Computed values

Formula & Space group & Case & Functional & Result \\
\hline
Be8HfTi3 & Fmmm & - & PBEsol & calculated band gap 0.00 eV \\
Cr2NiAu & P4/mmm & +2.4% uniaxial strain along [110] & MN15-L & net magnetic moment 0.01 μB per atom \\
Mo4CrSi3 & I4/mcm & +1% biaxial strain in the (100) plane & r²SCAN & density of states within about 0.4 eV of the Fermi level 0.673 states/eV per atom; energy relative to the unstrained cell 3.785 meV/atom; mean in-plane stress, positive in tension 4.464 GPa \\
Pb2SeTe & P3m1 & - & SG4 & elastic constant C11 45.23 GPa; elastic constant C12 48.61 GPa; elastic constant C13 10.05 GPa; elastic constant C33 58.86 GPa; elastic constant C44 8.09 GPa \\
B1 ScSe & - & - & HSE06 & density of states within about 0.2 eV of the Fermi level 0.469 states/eV per atom; mean Fermi velocity 8.727 10⁵ m/s \\
Pd2Co7 & P-62m & - & PET-OMat-S (machine-learned potential) & bulk modulus 167 GPa \\
PtSi & C2/m & - & PBEsol & density of states within about 0.2 eV of the Fermi level 0.297 states/eV per atom; shear modulus (Hill average) 31.30 GPa; Young's modulus (Hill average) 88.75 GPa; Poisson's ratio (Hill average) 0.418; longitudinal speed of sound in a polycrystal 4.313 km/s; transverse speed of sound in a polycrystal 1.621 km/s \\
Al3SbSeS2 & Cm & - & r2SCAN+rVV10 & density 3.758 g/cm³; mean distance to the nearest neighbour 2.356 Å; lattice constant a 6.524 Å; lattice constant b 10.35 Å; lattice constant c 5.494 Å; β of the conventional cell 124.5 ° \\
NiPbO3 & Pm-3m & - & HSE12s & calculated band gap 0.00 eV \\
RhRuZr6 & I4/mmm & - & BLYP & volume 21.1 Å³ per atom \\
Mn5SeTe4 & I-4m2 & on the lattice of Cd5SeTe4 & HSE06 & elastic constant C44 18.87 GPa; largest spin moment on one atom 4.755 μB; Poisson's ratio (Hill average) 0.299; longitudinal speed of sound in a polycrystal 3.450 km/s; transverse speed of sound in a polycrystal 1.848 km/s; elastic Debye temperature 189.7 K \\
Ru2Cr & C2/m & -1.2% biaxial strain in the (001) plane & PBEsol & density of states within about 0.2 eV of the Fermi level 1.020 states/eV per atom; energy relative to the unstrained cell 7.783 meV/atom; mean in-plane stress, positive in tension -7.612 GPa \\
PtCu3Ag3 & Cmcm & +0.5% biaxial strain in the (100) plane & optPBE-vdW & volume 15.3 Å³ per atom \\
Ca3Fe2O5Br2 & I4/mmm & - & r²SCAN & net magnetic moment 0.78 μB per atom \\
Nb3TiC2N2 & P3m1 & - & PET-OMat-S (machine-learned potential) & bulk modulus 275 GPa \\
NiPt & R-3m & no spin & PBEsol & density of states within about 0.4 eV of the Fermi level 1.963 states/eV per atom; energy relative to the ferromagnetic start 51.42 meV per Ni atom \\
Mg3Y3PtCu2 & P-62m & at 4 GPa & LDA & density of states within about 0.2 eV of the Fermi level 0.952 states/eV per atom \\
SnGa2MgN4 & Pmm2 & - & PBEsol & shear modulus (Hill average) 75.34 GPa; Young's modulus (Hill average) 193.7 GPa; Poisson's ratio (Hill average) 0.285; longitudinal speed of sound in a polycrystal 6.722 km/s; transverse speed of sound in a polycrystal 3.683 km/s \\
TiSnPtS6 & P3m1 & - & r2SCAN+rVV10 & hole mass (harmonic mean over directions) 1.407 m_e \\
Sb4Se3 & R-3m & +3% biaxial strain in the (0001) plane, other dimensions held & rev-vdW-DF2 & energy relative to the unstrained cell 16.36 meV/atom; mean in-plane stress, positive in tension 2.986 GPa \\
NiO2 & Fm-3m & - & rVV10 & calculated band gap 0.00 eV \\
Sc2InO & R-3m & - & HSE06 & elastic constant C13 57.15 GPa; elastic constant C33 213.4 GPa; elastic constant C44 73.51 GPa; Poisson's ratio (Hill average) 0.218; longitudinal speed of sound in a polycrystal 6.161 km/s; transverse speed of sound in a polycrystal 3.699 km/s \\
Ge3C2 & I-4m2 & at 6 GPa & rev-vdW-DF2 & volume 13.5 Å³ per atom \\
PbSnCu5 & P4/mmm & - & rSCAN & density of states within about 0.2 eV of the Fermi level 0.300 states/eV per atom \\